Simulation summary

Task: estimate the MACE-MPA-0 (machine-learned potential) result for MnRh₆Co intermetallic [P6̄m2] (under uniaxial strain of -2.4% in the [11̄00] direction).
Answer: strain energy Es 8.299 meV/atom and tension-positive uniaxial stress -8.253 GPa

Q: What does DFT-PBEsol give for Si₂GeN₄ [P2₁/m] (under uniaxial strain of +2% in the [100] direction) (remark: doubtful: it includes the strain energy of another functional's geometry)?
A: The strain energy Es is 1.478 meV/atom.

Task: estimate the PET-MAD-S 1.6 (machine-learned potential) result for Zr2Si [I4/mcm] (+3% biaxial strain in the (001) plane).
Answer: strain energy Es 25.23 meV/atom and mean biaxial stress (tension positive) 6.805 GPa

Q: What does PET-OMat-S (machine-learned potential) give for ZrSiC₂ [P3m1] (ε_biax = +1.6% in the (0001) plane, all other strains zero)?
A: The strain energy Es is 7.475 meV/atom and the mean biaxial stress (tension positive) is 5.349 GPa.

Q: What does MACE-MPA-0+D3(BJ) (machine-learned potential) give for ordered BaSe₀.₅S₀.₅ [P4/mmm] (ε_biax = +3.6% in the (001) plane, all other strains zero)?
A: The strain energy Es is 28.45 meV/atom and the mean biaxial stress (tension positive) is 3.338 GPa.

Q: What does DFT-PBEsol give for CoFe3 [P4/mmm] (-1.5% biaxial strain in the (001) plane) (remark: doubtful)?
A: The strain energy Es is 4.395 meV/atom.

Q: What does GFN1-xTB (tight binding) give for ordered In₀.₇₅Al₀.₂₅N [Pm] (biaxially strained by +3% in the (001) plane)?
A: The strain energy Es is 11.82 meV/atom and the mean biaxial stress (tension positive) is 3.858 GPa.

Q: What does r2SCAN+D4 give for Hg₄Zn₄S₇Se [P3m1] (under uniaxial strain of -1.5% in the [0001] direction) (remark: doubtful: it includes the strain energy of another functional's geometry)?
A: The strain energy Es is -0.383 meV/atom.

Q: What does EAM (force field) give for molybdenum (biaxially strained by -0.75% in the (001) plane)?
A: The strain energy Es is 2.768 meV/atom and the mean biaxial stress (tension positive) is -3.801 GPa.

Task: estimate the MACE-MPA-0 (machine-learned potential) result for Ta₆NbC₇ (tantalum niobium carbide) [Immm] (ε_biax = +1% in the (001) plane, all other strains zero).
Answer: strain energy Es 5.999 meV/atom and mean biaxial stress (tension positive) 8.335 GPa

Task: estimate the DFT-PBEsol result for CuCo₂InO₄ (copper cobalt indium oxide) [C2/m] (ε_biax = +2% in the (001) plane, all other strains zero) (remark: doubtful).
Answer: strain energy Es 9.294 meV/atom

Task: estimate the PW91 result for mohite (dicopper tin trisulfide) (biaxially strained by -1% in the (001) plane).
Answer: strain energy Es 1.628 meV/atom and mean biaxial stress (tension positive) -1.262 GPa